DFT (PBEsol) gives AlCuSSe (space group #9) a m_e* of 0.16 m_e.
r2SCAN meta-GGA gives Zn₃CdSe₃Te (space group #160) a m_e* of 0.12 m_e.
r2SCAN meta-GGA gives Ca2SiSe4 (space group Ama2) a m_e* of 0.52 m_e.
DFT-LDA gives BiLi₉Sb₂ (space group #71) (remark: doubtful) a m_e* of 0.38 m_e.
TM gives Ga5Al2PAs6 (space group R3m) a m_e* of 0.09 m_e.
r²SCAN+D3(BJ)-ATM predicts that KRb₅SOTe (space group #99) has a m_e* of 0.50 m_e.
HSE06 hybrid DFT gives CuFeBa₄O₆ (space group #12) (remark: doubtful) a m_e* of 0.59 m_e.
TASK predicts that SnAg₂MgSe₄ (space group #121) has a m_e* of 0.20 m_e.
rVV10 predicts that TlCl₂Br (space group #8) has a m_e* of 0.36 m_e.
DFT (PBEsol) predicts that Tl₂Zn₅S₈ (space group #119) has a m_e* of 0.12 m_e.
DFT (PBEsol) gives TlPS2TeSe (space group P1) (remark: doubtful) a m_e* of 0.14 m_e.
r2SCAN meta-GGA gives Ag2PbSiTe4 (space group I-42m) a m_e* of 0.76 m_e.
r²SCAN+SOC predicts that HgZn₃S₃Se (space group #38) has a m_e* of 0.14 m_e.
DFT (PBEsol) gives NaRbSe (space group #129) a m_e* of 0.23 m_e.
LAK predicts that Sn₃OsFe₂Nb₃Li₃ (space group #44) (remark: doubtful) has a m_e* of 0.45 m_e.
DFT (PBEsol) predicts that InBiPb₂S₅ (space group #36) (remark: doubtful) has a m_e* of 0.24 m_e.
GLLB-SC predicts that Zn₂CdBeTe₄ (space group #8) has a m_e* of 0.13 m_e.
rVV10 predicts that Bi4O2S2TeSe (space group Cm) has a m_e* of 0.24 m_e.
N12 predicts that AgKRbP (space group #11) has a m_e* of 0.40 m_e.
HSE06 hybrid DFT predicts that InGa5ScP7 (space group R3m) (remark: doubtful) has a m_e* of 1.69 m_e.
DFT (PBEsol) predicts that Zn₃Ca₂Se₄Te (space group #44) has a m_e* of 0.17 m_e.
HISS predicts that Sn₂CdMgP₄ (space group #82) has a m_e* of 0.15 m_e.
r²SCAN+D3(BJ)-ATM+SOC predicts that Mg₄Rb₂KCsAs₄ (space group #107) has a m_e* of 0.17 m_e.
AM05 gives Cs₂SeN₂ (space group #166) a m_e* of 1.24 m_e.
r2SCAN meta-GGA predicts that SrCa3Ge2O8 (space group Pm) has a m_e* of 0.40 m_e.
r2SCAN meta-GGA predicts that Zr₂TiBa₃O₉ (space group #164) has a m_e* of 0.69 m_e.
r2SCAN meta-GGA gives Sr6SbAs2Br3 (space group C2/m) (remark: doubtful) a m_e* of 0.29 m_e.
mBEEF gives K2PdF3Cl (space group Amm2) a m_e* of 1.70 m_e.
vdW-DF2 gives VTaCaO₆ (space group #8) (remark: doubtful) a m_e* of 3.05 m_e.
r2SCAN meta-GGA gives GaAl3P2Sb2 (space group P-4m2) a m_e* of 0.41 m_e.
DFT (PBEsol) gives Cs2CaMgSb2 (space group P-4m2) a m_e* of 0.19 m_e.
rMS-RPBEl predicts that CdNa₄N₂ (space group #166) has a m_e* of 0.22 m_e.